Formula  Case  Theory  Remark  Relative phase energy E − E(rutile) [meV per formula unit]
α-PbO₂ form of TiO₂ co-doped on the Ti sublattice with 1 Ga and 1 V per 8 formula units  most stable arrangement identified, cell fully relaxed at 0 GPa  HSE06 on r2SCAN+rVV10 geometries  the same calculation in r2SCAN+rVV10 missed its lab check; these methods wrongly put other TiO2 phases below rutile; the α-PbO2-type cell's phonons weren't tested  -9.5
anatase TiO2 with 3 Hf for Ti in 8 formula units  one quasi-random cell, stress-free  DFT (LDA)  the same calculation in r2SCAN+rVV10 missed its lab check; these methods wrongly put other TiO2 phases below rutile  -38.4
α-PbO₂ form of TiO₂ co-doped on the Ti sublattice with 2 Zn and 4 Ta per 12 formula units  most stable arrangement identified, cell fully relaxed at 0 GPa  DFT (PBEsol)  the same calculation in r2SCAN+rVV10 missed its lab check; these methods wrongly put other TiO2 phases below rutile; the α-PbO2-type cell's phonons weren't tested  -16.9
brookite TiO2 with 4 Al for Ti and 4 Ta for Ti in 8 formula units  most stable arrangement identified, cell fully relaxed at 0 GPa  DFT (LDA)  the same calculation in r2SCAN+rVV10 missed its lab check; these methods wrongly put other TiO2 phases below rutile; the brookite cell's phonons weren't tested  -19.0
α-PbO₂ form of TiO₂ co-doped on the Ti sublattice with 2 Ga and 1 W per 8 formula units  most stable arrangement identified, cell fully relaxed at 0 GPa  HSE06 on r2SCAN+rVV10 geometries  the same calculation in r2SCAN+rVV10 missed its lab check; these methods wrongly put other TiO2 phases below rutile; the α-PbO2-type cell's phonons weren't tested  -17.6
Ti-site-substituted TiO₂ of α-PbO₂ type containing 4 Zr per 8-formula-unit cell  a single unstressed quasi-random cell  DFT (PBEsol)  the same calculation in r2SCAN+rVV10 missed its lab check; the α-PbO2-type cell is partly reconstructed; these methods wrongly put other TiO2 phases below rutile; the α-PbO2-type cell's phonons weren't tested  -99.2
Ti-site-substituted TiO₂ of α-PbO₂ type containing 5 Hf per 8-formula-unit cell  a single unstressed quasi-random cell  r2SCAN+rVV10  this method missed its lab check; these methods wrongly put other TiO2 phases below rutile; the α-PbO2-type cell's phonons weren't tested  -43.1
α-PbO2-type TiO2 with 3 Sn for Ti in 8 formula units  one quasi-random cell, stress-free  r2SCAN+rVV10  this method missed its lab check; these methods wrongly put other TiO2 phases below rutile; the α-PbO2-type cell's phonons weren't tested  -26.0
TiO₂:In,Cl (α-PbO₂ structure, 1 In_Ti and 1 Cl_O per cell of 8 f.u.)  most stable arrangement identified, cell fully relaxed at 0 GPa  DFT (PBEsol)  the same calculation in r2SCAN+rVV10 missed its lab check; these methods wrongly put other TiO2 phases below rutile; the α-PbO2-type cell's phonons weren't tested  25.8
brookite TiO2 with 2 Bi for Ti and 1 O vacancy in 8 formula units  lowest arrangement found, stress-free  r2SCAN+rVV10  this method missed its lab check; the brookite cell is partly reconstructed; these methods wrongly put other TiO2 phases below rutile; the brookite cell's phonons weren't tested  -81.2
brookite TiO2 with 1 Al for Ti and 1 V for Ti in 16 formula units  lowest arrangement found, stress-free  DFT (LDA)  the same calculation in r2SCAN+rVV10 missed its lab check; these methods wrongly put other TiO2 phases below rutile; the brookite cell's phonons weren't tested  -26.9
α-PbO2-type TiO2 with 1 Bi for Ti and 1 F for O in 8 formula units  lowest arrangement found, stress-free  r2SCAN+rVV10  this method missed its lab check; the α-PbO2-type cell is partly reconstructed; these methods wrongly put other TiO2 phases below rutile; the α-PbO2-type cell's phonons weren't tested  -38.1